Simulation summary

With rev-vdW-DF2 on r2SCAN+rVV10 geometries, we obtain for Ag single atom on defective free-standing 1H-WSe₂ monolayer with a four-atom vacancy (1 W + 3 neighbouring Se) cut from the upper side (remark: not checked against measurements; leaving the opening costs more) a barrier to pass through the sheet from where it lands (from above) of 0.25 eV and a barrier to pass through the sheet from where it lands (from below) of 0.16 eV.
With HSE06+rVV10 on r2SCAN+rVV10 geometries, we obtain for Ta adatom on free-standing O-doped 1H-MoS₂ monolayer (one upper-face S replaced by O) (remark: not checked against measurements; a trap on the path costs more to leave; from below, a trap on the path costs more to leave) a barrier to pass through the sheet from where it lands (from above) of 2.28 eV and a barrier to pass through the sheet from where it lands (from below) of 0.96 eV.
With rev-vdW-DF2 on r2SCAN+rVV10 geometries, we obtain for a single Co adatom on free-standing pristine monolayer 1H-WSe₂ under 6% biaxial tensile strain (remark: not checked against measurements; may not be converged; a trap on the path costs more to leave; assumes that the spin changes freely; this method shows no barrier at that structure) a barrier to pass through the sheet from where it lands of -0.20 eV.
Calculations on one Bi atom on suspended single-layer 1H-WSe₂ with two adjacent Se2 double vacancies, each an empty column with r2SCAN+rVV10 (remark: not checked against measurements; leaving the opening costs more) yield a barrier to pass through the sheet from where it lands of 2.25 eV.
With RPBE on r2SCAN+rVV10 geometries, we obtain for a single Pd adatom on free-standing pristine monolayer 1H-WSe₂ under 6% biaxial tensile strain (remark: not checked against measurements; assumes that the spin changes freely) a barrier to pass through the sheet from where it lands of 1.91 eV.
Calculations on lone cesium atom on a free-standing one-layer 1T-PtSe₂ membrane with one missing Se atom in the top face with RPBE on r2SCAN+rVV10 geometries (remark: not checked against measurements) yield a barrier to pass through the sheet from where it lands (from above) of 5.29 eV and a barrier to pass through the sheet from where it lands (from below) of 4.90 eV.
Calculations on one Sr atom on free-standing monolayer h-BN with a divacancy with r2SCAN+rVV10 (remark: not checked against measurements; leaving the opening costs more) yield a barrier to pass through the sheet from where it lands of 3.75 eV.
Calculations on single Hf atom on a freestanding h-BN sheet, one layer thick, with one N atom removed with r2SCAN+rVV10 (remark: not checked against measurements; a trap on the path costs more to leave; from below, a trap on the path costs more to leave; the highest hop lies on one face, not in the crossing; leaving the opening costs more) yield a barrier to pass through the sheet from where it lands (from above) of 1.83 eV and a barrier to pass through the sheet from where it lands (from below) of 1.83 eV.
With rev-vdW-DF2 on r2SCAN+rVV10 geometries, we obtain for single Sn atom on suspended h-BN monolayer with a tetravacancy centred on one N whose 6 edge atoms are substituted by O (remark: not checked against measurements; assumes that the spin changes freely) a barrier to pass through the sheet from where it lands of 1.15 eV.
With rev-vdW-DF2 on r2SCAN+rVV10 geometries, we obtain for single Pb atom on freestanding pristine monolayer 1T-TiS₂ (remark: not checked against measurements) a barrier to pass through the sheet from where it lands of 4.74 eV.
With rev-vdW-DF2, we obtain for Ca single atom + V_S(top) in free-standing 1H-TaS₂ monolayer (remark: not checked against measurements) a barrier to pass through the sheet from where it lands (from above) of 4.27 eV and a barrier to pass through the sheet from where it lands (from below) of 4.27 eV.
Calculations on Ru adatom on free-standing O-doped 1H-MoS₂ monolayer (one upper-face S replaced by O) with r2SCAN+rVV10 (remark: not checked against measurements; assumes that the spin changes freely) yield a barrier to pass through the sheet from where it lands (from above) of 2.82 eV and a barrier to pass through the sheet from where it lands (from below) of 3.17 eV.